HISS predicts that an O vacancy near the interface of an amorphous Al₂O₃ layer on a MoS₂ monolayer (distance to interface 1 = 2.1 Å, in a-Al₂O₃, Al coordination number 3) (remark: one site in one model; one charge is only metastable; a nearby site is lower; a lower state of another sort isn't counted; includes a wider rearrangement of the stack; not converged with the cell's size; an unsure charge correction; a lower structure may be missing; the same calculation in HSE06 missed its lab check) has a (+2/+1) charge transition level above the VBM of monolayer MoS₂ of 3.37 eV and a (+2/0) charge transition level above the VBM of monolayer MoS₂ of 2.64 eV.
HISS predicts that a Mo vacancy near the interface of amorphous HfO2 on monolayer MoS2 (3.0 Å into the monolayer MoS2 from interface 1, at a site bonded to 6 S) (remark: one site in one model; one charge is only metastable; includes a wider rearrangement of the stack; the carrier is trapped on other atoms nearby; not converged with the cell's size; the same calculation in HSE06 missed its lab check) has a (+4/+3) charge transition level above the VBM of monolayer MoS₂ of -0.03 eV.